Simulation summary

DFT-r2SCAN run on tetragonal Zr₂CoZn in #123 (remark: metallic, and in good metals electrons carry most of the heat) finished: bulk modulus divided by modulus of rigidity = 2.20, longitudinal speed of sound = 5.19 km/s, sound velocity vT (shear mode) = 2.76 km/s, average sound velocity = 3.09 km/s, Debye temperature TD = 354 K, minimum lattice thermal conductivity = 0.89 W m⁻¹ K⁻¹
r2SCAN+rVV10 run on GdCl3·6H2O in P2/c finished: bulk modulus divided by modulus of rigidity = 2.47, longitudinal speed of sound = 4.02 km/s, sound velocity vT (shear mode) = 2.06 km/s, average sound velocity = 2.31 km/s, Debye temperature TD = 310 K, minimum lattice thermal conductivity = 0.92 W m⁻¹ K⁻¹